DFT results

Task: estimate the r2SCAN result for KDyC2O6 (C2/c).
Answer: NN C–O separation 1.26 Å, NN Dy–O separation 2.27 Å and NN K–O separation 2.78 Å

Q: What does r2SCAN with spin–orbit coupling give for holes in ScTiTaO6 (P42nm)?
A: The thermopower at 900 K for a doping level of 1e+18 cm⁻³ is 725 μV K⁻¹, the thermopower at 900 K for a doping level of 1e+19 cm⁻³ is 526 μV K⁻¹, the thermopower at 900 K for a doping level of 1e+20 cm⁻³ is 330 μV K⁻¹ and the thermopower at 900 K for a doping level of 1e+21 cm⁻³ is 148 μV K⁻¹.